{"formula": "Pt2Ge (10-10) [P-62m] on a BaO (100) [Fm-3m] substrate", "xc": "r2SCAN+rVV10", "minimum distance across the interface d_min [angstrom]": 1.85, "interface dipole (ID) [eV]": 2.74}
{"formula": "interface of GaN with In0.25Al0.5625Ga0.1875N, (0001) orientation, at the in-plane lattice constant of GaN", "xc": "HSE06 with spin–orbit coupling", "remark": "this method failed a lab check: barrier for holes", "valence-band edge of the first layer above that of the second layer [eV]": 0.0619}
{"formula": "ordered Mg0.75Cd0.125Zn0.125O", "sg": "#123", "xc": "r²SCAN", "cell volume per atom [Å3/atom]": 10.0}
{"formula": "O9 Sb2 Zn4", "sg": "#165", "xc": "r²SCAN", "formation energy from the elements [eV per atom]": -1.58}
{"formula": "Ag on AlAs(001)", "xc": "r2SCAN with HSE06 band edges", "remark": "this method failed a lab check: a barrier's change between two contacts on one III–V crystal; this method failed a lab check: a barrier's change between two nitrides or other such compounds on Si or Ge", "E_c − E_F at the interface [eV]": 1.15, "E_F − E_v at the interface [eV]": 0.847}
{"formula": "film of PbF2 (111) [Fm-3m] on BaSnF6 (11-20) [R-3]", "xc": "r2SCAN+rVV10 with HSE06 band edges", "valence-band edge of the film above that of the substrate [eV]": 3.34, "conduction-band edge of the film above that of the substrate [eV]": 1.01}
{"formula": "MnPt (001) [P4/mmm]/MgO (100) [Fm-3m] interface", "xc": "r2SCAN+rVV10 with HSE06 band edges", "remark": "this method failed a lab check: a barrier's change between two metals on one substrate", "E_c − E_F at the interface [eV]": 1.51, "E_F − E_v at the interface [eV]": 5.19}
{"formula": "W2C (111) [Pbcn] on a ZrO2 (111) [P21/c] substrate", "xc": "r2SCAN+rVV10", "minimum distance across the interface d_min [angstrom]": 2.05, "interface dipole (ID) [eV]": 0.696}
{"formula": "film of CaO (100) [Fm-3m] on BaMgF4 (010) [Cmc21]", "xc": "r2SCAN+rVV10 with HSE06 band edges", "valence-band edge of the film above that of the substrate [eV]": 4.47, "conduction-band edge of the film above that of the substrate [eV]": 0.321}
{"formula": "2D heterostructure MoSeS/WS2", "xc": "r2SCAN+rVV10 with HSE06 band edges", "conduction-band edge of the top layer above that of the bottom layer [eV]": -0.554}
{"formula": "Bi1 Hf2 O8 Sc1", "sg": "#44", "xc": "r²SCAN", "calculated band-gap energy [eV]": 1.14}
{"formula": "P42/mnm ZnF2(100) on F-43m BeTe(110)", "xc": "r2SCAN+rVV10 with HSE06 band edges", "valence-band edge of the film above that of the substrate [eV]": -4.88, "conduction-band edge of the film above that of the substrate [eV]": -1.11}